HISS gives a V_O defect in the vicinity of the interface between a-Al2O3 and the (11-20) surface of ZnO (5.6 Å into the ZnO from interface 2, at a site bonded to 4 Zn) (remark: one site in one model; shallow levels aren't counted) a thermodynamically stable charge state for EF at the ZnO valence band maximum of 2 e and a thermodynamically stable charge state at EF = E_CBM in ZnO of 0.00 e.